Calculated properties

SiH2CH3 adsorbed on Si-terminated PtSi(011) (axes b < a < c) precovered with 4.4 PF3 per nm², supercell area of 1.58 nm²; RPBE//rev-vdW-DF2 (remark: the same calculation in rev-vdW-DF2 missed its lab check on clean surfaces; the layer rearranges into a lower form than its reference; the search may have missed a lower arrangement of the layer); formation energy relative to CH4(g), SiH4(g) and H2(g): 1.37 eV; adsorption energy penalty vs. the clean surface (positive = weaker binding): 1.60 eV
Al(CH3)2Cl2 adsorbed on Al-terminated Ni2Al3(10-11); r2SCAN+rVV10//rev-vdW-DF2 (remark: the same calculation in rev-vdW-DF2 missed its lab check); formation energy referenced to solid Al and gas-phase CH4, HCl and H2: -3.47 eV